cation-codoped polar orthorhombic HfO$_2$ containing Ba (6.25% of cation sites) and W (6.25% of cation sites) (unstressed, one Hf$_{28}$Ba$_2$W$_2$O$_{64}$ special quasi-random structure, single-domain, long axis labelled 1, positive 3 along the polarization relative to the fluorite parent phase) was studied in DFT (LDA) (remark: not checked against measurements), where its effective piezoelectric coefficient d33,f of a clamped film along c equals -5.27 pm/V.
Within r2SCAN on HSE06 geometries, the hydrogen-yttrium pair (H$_\text{i}$–Y$_\text{Ti}$) in anatase (TiO$_2$) (charge +1, spin 1/2, about Cs symmetry, nucleus: O with 3 Ti at 1.92 to 1.99 Å, 2.69 Å from the atom with the most spin, mean of 2 alike) (remark: a lower, rearranged state exists) is found to have a ∫(ρ↑ − ρ↓) dV over the atom's Voronoi cell of 0.046 electrons.
the reaction Co(iPr-dad)2* → Co(CH3CH(CH3)NCHCNCH(CH3)CH3)(iPr-dad)* + H* on Co/Si-terminated CoSi(100) precovered with 2.6 CH3 per nm² (1.56 nm² cell, iPr-dad: 1,4-diisopropyl-1,4-diazabutadiene) was studied in rev-vdW-DF2 (remark: this method missed its lab check on clean surfaces' barriers; any barrier to entering the layer is left out), where its transition-state energy referenced to the vapour-phase reactant equals -1.06 eV.
the aqueous cleavage of the Si-H bond of Si(SiH3)3-H (a cluster model of silicon) by F⁻ (6 further explicit waters, etchant at 1 mol/L, an alternative to the lowest path found, direct path with no adduct) was studied in ωB97M-V/SMD//B3LYP-D4 (remark: this method missed its lab check), where its ΔG‡ at 25 °C (maximum rise in G from the reactants or any prior minimum) equals 120.9 kJ mol⁻¹.